DFT results

Calculations on a C atom (bonded to 2 N, and to Co of the surface) of intact adsorbed 1,3-dimethylimidazol-2-ylidene on clean Co(0001) surface (adsorbate coverage of 1.19 per nm²) with r²SCAN+rVV10 yield an interatomic distance between bonded C and N atoms of 1.38 Å, an adsorbate–substrate bond distance d(C–Co) of 1.96 Å and a height relative to the topmost heavy atom of the surface before adsorption of 2.3 Å. With PBEsol at r²SCAN's lattice, we obtain for a C(O)-N(O) pair in ordered Hf0.5Zr0.5O2 (#7) (polar o-phase, alternating Hf and Zr (001) layers, q = +3, at 4-coordinated and 3-coordinated O sites, defect symmetry C1) (remark: the structure may be metastable in r2SCAN) a C–N bond length at the defect of 1.312 Å. With r²SCAN+rVV10, we obtain for a C atom (bonded to N and 5 Ta of the surface) of reacted CF2 (split into C (on N and Ta) and 2 × F (on Ta)) on bare cubic TaN(100), distorted (coverage 0.65 per nm²) (remark: the thin slab distorts; the surface is metastable, as it has a lower form; other products may be lower) an adsorbate–substrate bond distance d(C–N) of 1.38 Å, a d_min(C_ads–Ta_surf) of 2.16 Å, a longest adsorbate–surface C–Ta bond of 2.77 Å and a height relative to the topmost heavy atom of the surface before adsorption of 0.2 Å. Calculations on a C atom (in C12H29N3Ta; bonded to N and 3 C) of the adsorbed product of the step Ta(NtBu)(NEt2)3 → Ta(NtBu)(NEt2)2* + NEt2* on TiN(100) (clean surface) (adsorbate coverage of 0.86 per nm²) with r²SCAN+rVV10 (remark: the product may have lower forms) yield an interatomic distance between bonded C and N atoms of 1.47 Å, a minimum C–C bond length of 1.53 Å, a largest bonded C–C distance of 1.54 Å and a height relative to the topmost heavy atom of the surface before adsorption of 3.2 Å. With r2SCAN meta-GGA, we obtain for a C(B)-Mg(B) pair in boron nitride (BN) (#216) (Cs geometry, charge q = 0) a defect bond length d_C-N (shortest) of 1.431 Å and a net spin magnetic moment of 0 μB. With r²SCAN+rVV10, we obtain for a C atom (bonded to N and 3 C; one of 2 alike) of intact adsorbed SiH2(NHtBu)2 on bare monoclinic ZrO2(-111) (coverage 0.75 per nm²) an interatomic distance between bonded C and N atoms of 1.49 Å, a minimum C–C bond length of 1.52 Å, a largest bonded C–C distance of 1.53 Å and a height relative to the topmost heavy atom of the surface before adsorption of 2.4 Å.